1. Ti2TaNbC4 [I4/mmm]: HSE06 density of states within about 0.4 eV of the Fermi level 0.234 states/eV per atom